Simulation summary

Compound & Symmetry & Case & Functional & Remark & Result \\
\hline
Ti2Ni4CdGa & P4/mmm & - & r2SCAN & - & formation energy -0.24 eV/atom \\
LuTaSe4 & P2/c & +5.4% shear strain between [001] and [010] & TASK & - & calculated band gap 1.18 eV \\
Ti3SbO2 & P-3m1 & at 3 GPa & PBEsol+DMFT & - & largest lasting moment of a d shell in the paramagnet 0.301 μB; largest instantaneous moment of a d shell 1.619 μB; mass enhancement of the quasiparticles 1.357 \\
In3Ga4P6As & Cm & -1.5% biaxial strain in the (100) plane & r2SCAN & - & mean electron effective mass 0.10 m_e \\
ZrFeH & Pmma & - & PBEsol & - & volume 11.1 Å³/atom \\
C28H14O6 & P21/c & - & r²SCAN+D3(BJ) & - & lattice constant a 7.141 Å; lattice constant b 7.623 Å; lattice constant c 17.43 Å; density 1.594 g/cm³; mean distance to the nearest neighbour 1.180 Å; β of the conventional cell 101.5 ° \\
In2B4N3As3 & Amm2 & - & r²SCAN+D3(BJ) & - & volume 16.0 Å³/atom \\
boron monoselenide & R-3m & - & HSE06+D3 & - & calculated smallest direct gap 4.035 eV; hole mass (harmonic mean over directions) 0.590 m_e \\
CaNiPH & P63mc & - & r2SCAN & - & formation energy -0.68 eV/atom \\
MnRh5Au2 & I4/mmm & - & MACE-MPA-0 (machine-learned potential) & not the ground state & volume 15.0 Å³/atom \\
Mg2GaAl3O8 & R3m & +1.2% biaxial strain in the (10-10) plane & PBEsol & - & volume 9.8 Å³/atom \\
K2CuAuI6 & I4/mmm & - & EV93 & - & onset of strong absorption (10 per μm) 0.805 eV; refractive index at 589 nm 1.259; extinction coefficient at 589 nm 0.855; refractive index at 193 nm 2.286; extinction coefficient at 193 nm 0.974 \\
Fr3KBr4 & Cmmm & - & HSE06 & - & volume 48.8 Å³/atom \\
ordered InSb0.5As0.5 & P-4m2 & -0.5% uniaxial strain along [110] & r2SCAN & - & volume 31.8 Å³/atom \\
Pb2CPNIBr & Pm & - & vdW-DF-C09 & - & mean electron effective mass 0.68 m_e \\
MoZrCN & P4mm & - & PET-OMat-S (machine-learned potential) & without LO-TO splitting & highest zone-center phonon frequency 659 cm-1 \\
Ba3Mg6Pt3Ag2Au & Fmm2 & +1.5% biaxial strain in the (010) plane & HSE06 & - & calculated band gap 0.00 eV \\
CsVN2 & Fd-3m & - & SG4 & - & Poisson's ratio (Hill average) 0.322; longitudinal speed of sound in a polycrystal 5.896 km/s; transverse speed of sound in a polycrystal 3.021 km/s; elastic Debye temperature 386.0 K \\
Sr2CoAsO6 & I4/m & - & PBEsol & not the ground state; without LO-TO splitting & highest zone-center phonon frequency 695 cm-1 \\
LaPdIn2Si & I4mm & +1.8% shear strain between [001] and [100] & r2SCAN & - & mean distance to the nearest neighbour 2.655 Å; shortest distance from Si to its first shell of neighbours 2.320 Å; longest distance from Si to its first shell of neighbours 2.320 Å \\
W3AlN4 & Fmm2 & - & r2SCAN & - & density of states within about 0.4 eV of the Fermi level 0.311 states/eV per atom \\
HfTaSeTe3 & Pm & +2% biaxial strain in the (001) plane & r²SCAN+rVV10 & - & lattice constant a 6.660 Å; lattice constant b 3.837 Å; lattice constant c 6.636 Å; density 8.042 g/cm³; mean distance to the nearest neighbour 2.731 Å; shortest distance from Se to its first shell of neighbours 2.636 Å \\
cubic perovskite SrVO3 & - & +4.5% shear strain between [110] and [001] & rMS-RPBEl & - & net magnetic moment 0.20 μB/atom \\
Au2CuGa & Fm-3m & on the lattice of Au2CuSn & PBEsol+D3 & - & density of states within about 0.2 eV of the Fermi level 0.356 states/eV per atom; mean Fermi velocity 9.862 10⁵ m/s \\
PtAgCuAl & Pmmm & +0.8% biaxial strain in the (001) plane & WC & - & density of states within about 0.2 eV of the Fermi level 0.368 states/eV per atom; mean Fermi velocity 7.154 10⁵ m/s \\
SnIBr2 & C2/m & -3% biaxial strain in the (001) plane & GW (G0W0@r²SCAN) & - & calculated smallest direct gap 4.278 eV \\
SrZnIn3 & I4mm & - & HSE06 & - & calculated band gap 0.00 eV \\
Sc3Zr3MnSb2 & P-62m & at 2 GPa & PET-OMat-S (machine-learned potential) & - & volume 21.5 Å³/atom \\
Re2S2SeTe & Pm & - & rVV10 & - & volume 21.2 Å³/atom \\
AcCd2BiO6 & R3 & - & PBEsol & doubtful & hole mass (harmonic mean over directions) 2.426 m_e \\
HfNb2MoC4 & C2/m & +1.5% uniaxial strain along [001], other dimensions held & HSE06 & - & density of states within about 0.2 eV of the Fermi level 0.300 states/eV per atom \\
RbTaP2O8 & C2/m & - & PBEsol & doubtful & mean electron effective mass 1.19 m_e \\